Calculated properties

Compound	Symmetry	Case	expt.	Method	Remark	Result
Mo2WS4Te2	Cm	-	-	optB88-vdW	-	hole effective mass (harmonic mean over directions) 0.988 m0
Ga2CoSe4	I-42m	biaxial ε_∥ = -1.5%, (001) plane	-	HSE06	-	theoretical band gap 2.34 eV
PbAg2SrCl6	R-3	-	-	LDA (VWN)	-	theoretical minimum vertical band gap 3.166 eV
Pd2MgCa2	Immm	biaxial ε_∥ = +2.4%, (001) plane	-	mBEEF	-	D(E) averaged from about 0.2 eV below to about 0.2 eV above E_F 0.406 states/eV per atom; energy relative to the unstrained structure 9.299 meV/atom; ⟨σ_∥⟩ (tension positive) 2.379 GPa
chromium tetraboride	Immm	[100] axis strained by +1.6%, remaining dimensions unchanged	-	PBEsol	without LO-TO splitting	maximum zone-center phonon frequency (no LO-TO splitting) 948 cm^-1
Pt2MnMg	Pmmm	under uniaxial strain of +2.25% in the [110] direction	-	HSE06	-	net magnetic moment μ 0.00 μB/atom
Fr6H2Br3Cl	Cm	-	-	r2SCAN	-	average distance between Cl and its 6 nearest neighbours 3.590 angstrom; average distance between Br and its 6 nearest neighbours 3.688 angstrom
In2SnSe2Te2	R3m	-	-	LDA	-	average volume per atom 27.2 Å³/atom
MgZrGa2	P4/mmm	-	-	r2SCAN	-	resistivity ρ at 300 K 9.1 μΩ·cm
rhombohedral perovskite potassium niobate	-	ε_biax = +2% in the (0001) plane, all other strains zero	-	r²SCANh	-	theoretical minimum vertical band gap 4.714 eV
CaN6	P21/m	-	-	r²SCAN+SOC	-	average volume per atom 13.1 Å³/atom
Ga3ZnSi4	Imm2	-	-	PBEsol	without LO-TO splitting	maximum zone-center phonon frequency (no LO-TO splitting) 321 cm^-1
Al3Sc2La	P4/mmm	-	-	HSE06	-	compression modulus 69 GPa
ZnAlSiN3	P21	-	-	PET-MAD-S 1.6 (machine-learned potential)	without LO-TO splitting	maximum zone-center phonon frequency (no LO-TO splitting) 887 cm^-1
Sc4N3	Pm-3m	-	-	r2SCAN	-	theoretical band gap 0.00 eV
Ti6Ga2O	P-3m1	-	-	PBEsol	without LO-TO splitting	maximum zone-center phonon frequency (no LO-TO splitting) 510 cm^-1
AlCd2Ca3	P4/mmm	-	-	PBEsol	-	theoretical band gap 0.00 eV
ZnCuSi	F-43m	-	-	LDA	without LO-TO splitting	maximum zone-center phonon frequency (no LO-TO splitting) 313 cm^-1
SnCdNa2S4	I-4	-	-	r²SCAN+D3(BJ)	doubtful: it includes the strain energy of another functional's geometry	E_f -1.01 eV/atom
GaPdLa	C2/m	-	-	r2SCAN	-	theoretical band gap 0.00 eV
Sr3SbBr3	Pm-3m	-	-	TASK	-	theoretical minimum vertical band gap 2.846 eV
AgNi	R-3m	-	-	r2SCAN	-	E_f 0.23 eV/atom
Ca6SnO8	Fm-3m	-	-	PBEsol	-	C44 66.78 GPa; isotropic Poisson ratio (VRH) 0.234; v_L (polycrystal) 7.193 km/s; transverse elastic wave velocity in the polycrystal 4.237 km/s; Debye temperature derived from elastic moduli 577.4 K
CsCl-type InRh	-	-	-	PBEsol+DMFT	-	largest long-lived d-shell local moment in the paramagnetic state 0.087 μ_B; largest instantaneous d-shell moment m_inst 1.142 μ_B; m*/m_band 1.141
ZnCdSi2SbP3	P1	pressurized to 4 GPa	-	TASK	-	theoretical minimum vertical band gap 1.618 eV
Sn3NbS8	P-3m1	pressurized to 1 GPa	-	r²SCAN+D3(BJ)	-	softest optical mode frequency at q = 0 (negative if unstable) -69.53 cm^-1
Ga2InSe2	R3m	-	-	HSE06	-	theoretical band gap 0.00 eV
PdPtSr4	C2/m	-	-	PBEsol	-	average volume per atom 37.6 Å³/atom
GaMnGe	P4/nmm	ε_biax = -3.6% in the (100) plane, all other strains zero	unstrained GaMnGe (Cu2Sb type, P4/nmm): saturation moment per atom = 0.553 μB	MS-PBEl	-	net magnetic moment μ 0.62 μB/atom
TiAg2Rb2Se4	C222	-	-	optB88-vdW	doubtful	hole effective mass (harmonic mean over directions) 0.773 m0
Ga2Ge2O7	C2/m	-	-	MGGAC	-	hole effective mass (harmonic mean over directions) 1.856 m0
ordered GaP0.2As0.8	I-4m2	-	-	PET-MAD-S 1.6 (machine-learned potential)	-	average volume per atom 22.3 Å³/atom